Simulation summary

Q: What does r²SCAN on HSE06 geometries give for a defect pair of an aluminum dopant on a boron site and an aluminum dopant on a boron site in h-BN [P63/mmc] (at the measured lattice, charge +1, spin 1/2, about C2 symmetry, nucleus: B with 3 N at 1.43 to 1.47 Å, 3.89 Å from the atom with the most spin, mean of 2 alike)?
A: The e²qQ/h for ¹¹B is 3.72 MHz and the spin density integrated over the atom's Voronoi cell is 0.005 electrons.